[DFT-PBEsol] Fe2SbTe (P-6m2): total magnetic moment per atom = 0.6 Bohr magnetons per atom
[DFT-PBEsol] TaAg3 (Pm-3m, #221): DOS within ~0.2 eV of E_F = 1.786 states/eV per atom, average band velocity magnitude at E_F = 2.212 10⁵ m/s, elastic stiffness coefficient c11 = 145.6 GPa, elastic stiffness coefficient c12 = 145.7 GPa, elastic stiffness coefficient c44 = 52.63 GPa
[MACE-MPA-0 (machine-learned potential)] wurtzite InSb (P63mc, #186): lowest zone-center optical phonon frequency (negative if imaginary) = 35.35 cm⁻¹
[DFT-PBEsol] Cs2AgSbCl6 double perovskite (Fm-3m), +5.4% shear strain between [110] and [001]: average electron effective mass = 0.35 m0
[PW91] LaTe (Fm-3m, #225), fixed LaSe cell: DOS within ~0.2 eV of E_F = 0.581 states/eV per atom, average band velocity magnitude at E_F = 7.415 10⁵ m/s
[DFT-PBEsol] CoRu (R-3m, #166) (remark: not the ground state): density = 11.21 g/cm^3, mean NN distance = 2.541 Å, unit cell dimension a = 2.579 Å, c lattice constant = 12.35 Å, mean Ru-site bond distance (CN = 12) = 2.560 Å
[SevenNet-l3i5 (machine-learned potential)] AgScF4 (R-3m, #166): lowest zone-center optical phonon frequency (negative if imaginary) = 73.68 cm⁻¹
[DFT-PBE] Li2MgSi2O6 (R-3, #148): unit cell dimension a = 5.061 Å, c lattice constant = 15.65 Å, density = 2.731 g/cm^3, mean NN distance = 1.721 Å, minimum first-shell distance around Li = 2.037 Å, d_max from Li to its first coordination shell = 2.037 Å